{"compound": "ordered W0.25Mo0.75S2", "space_group": "P-6m2", "system": "Re-for-Mo substitution (site 2 of 2), on 1 of 12 sublattice sites", "method": "PW91", "remark": "doubtful", "net spin moment of the cell [μB]": 0.459, "largest spin moment on one atom [μB]": 0.148}
{"compound": "ordered InSe0.5S0.5", "space_group": "R3m", "system": "atomically thin sheet, layer count 3", "method": "PBE+D3(BJ)", "cleavage energy [J/m2]": 0.31}
{"compound": "Y2Te2Se", "system": "As substituting for Te in a sheet, 1 in 14", "method": "HSE03", "computed widest gap near the Fermi level [eV]": 0.993, "computed gap between filled and empty levels [eV]": 0.000, "largest spin moment on one atom [μB]": 0.149}
{"compound": "GaAlIn2Sb4", "space_group": "I-4", "method": "PET-OMAD-S (machine-learned potential)", "shear modulus (Hill average) [GPa]": 22.53, "Young's modulus (Hill average) [GPa]": 58.00, "highest zone-centre vibration of the computed cell [cm⁻¹]": 302.3, "energy of mixing from InGaSb2 and InAlSb2 in the I-42d structure [meV/atom]": 0.906, "Poisson's ratio (Hill average)": 0.287, "Vickers hardness (empirical estimate) [GPa]": 3.402}